First-principles data

- ZnSe, interstitial hydrogen atom (H$_{i}$), trigonal C_3v center, charge q = +1: RPBE at r²SCAN's lattice defect bond length d_H-Se from a single-k-point calculation in the 64-site supercell 1.486 Å